Computed values

Task: estimate the r2SCAN result for Rh at an W site in a-Ni₅₅W₄₅ (mean over sites) (remark: this method missed its lab check; a learned potential made the glass; only 1 site gave a value; sites were chosen for an easy hop of the host's atom).
Answer: vacancy-assisted diffusion activation energy measured from the W self-diffusion value (difference of migration barriers, less the binding to the vacancy) -0.49 eV